Simulation summary

Task: estimate the ωB97M-V//r2SCAN+rVV10 result for the reaction H* + H* → H2(g) (recombinative desorption) with one atom from each of two neighbouring top atoms that aren't dimerised (SiH-H and SiH-H) on H-covered Si(001)-2×1, strained by +3.0% in its plane (2.51 nm² slab cell) (remark: not checked against measurements).
Answer: reaction energy ΔEr to the isolated products 0.39 eV, energy of reaction to the adsorbed products (desorption not included) 0.37 eV and desorption energy of the gaseous product 0.02 eV

Task: estimate the optB88-vdW//r2SCAN+rVV10 result for the reaction NH2* + BuSH → SBu* + NH3 (BuSH = butanethiol) on a-Si3N4 with 4.3 NH2/nm² and 4.3 NH/nm² (lateral cell area: 1.16 nm²) (remark: r2SCAN+rVV10 missed its lab check on barriers; its edge-sharing tetrahedra may be unusually reactive; one patch of a glass that a learned potential made; the slab has a lower form).
Answer: activation barrier relative to the adsorbed state 1.01 eV and energy of the transition state with respect to the separated reactants 0.14 eV

Task: estimate the transition-state theory on r2SCAN-D4//PBE0-D3(BJ) result for the gas-phase reaction Ti(NHMe)(OMe)3 → TiH(OMe)3 + HN=CH2 (remark: not checked against measurements; the saddle lies below the separated products).
Answer: common logarithm of the unimolecular rate coefficient in the high-pressure limit (s⁻¹), 200 °C -9.2, common logarithm of the unimolecular rate coefficient in the high-pressure limit (s⁻¹), 300 °C -5.4 and common logarithm of the unimolecular rate coefficient in the high-pressure limit (s⁻¹), 400 °C -2.7

Q: What does PBEsol give for the band of the antisymmetric Si-O stretch of O bonded to two Si (one mode per cell) at the reacting site after the step O-H* + Si2Cl6 → O-Si(SiCl3)Cl2* + HCl (SiCl3 = trichlorosilyl) on amorphous SiO2 with a surface OH density of 4.1 nm⁻² (lateral cell size 1.5 nm²) (remark: such values missed their lab check in r2SCAN+rVV10; one small patch, and a learned potential made the glass; the product may have lower forms)?
A: The band position (harmonic approximation) is 1109 cm⁻¹.

Task: estimate the HISS result for V_Al in α-alumina (total spin moment of 2 μB in the +1 charge state and 3 μB in the 0 charge state, with a metastable structure in the 0 charge state) (remark: a lower electronic state was found; such values missed their lab check).
Answer: vertical luminescence energy for conduction-band electron capture, initial defect charge +1 2.16 eV, optical ionization energy (vertical) for electron detrapping from charge 0 9.41 eV and vertical optical ionization energy, hole to the valence band, initial charge state +1 7.29 eV

Q: What does scalar-relativistic Hartree-Fock give for an isolated neutral Mn–Sn atom pair (lowest electronic state found, head-on collision, vs. center-of-mass energy) (remark: not checked against measurements)?
A: The r_min(E = 1000 eV) is 0.613 Å and the r_min(E = 3000 eV) is 0.4353 Å.

Task: estimate the HSE06 at r2SCAN's lattice result for N on O's site next to N on O's site in InGaZnO4 (P2/m) (Ga and Zn ordered in rows, charge +3, C1 symmetry, local vibrational mode: the only one found about its light atoms, mainly a stretch of N-N) (remark: its lab check passed, but had no case like this; further local modes may be missing).
Answer: harmonic wavenumber ν̃ 2000 cm⁻¹

Task: estimate the vdW-DF2 result for hydrogen atom bound to the bare rhenium(0001) surface (areal density of adsorbates: 0.95 nm⁻²).
Answer: closest bonding distance of adsorbate H to surface Re 1.98 Å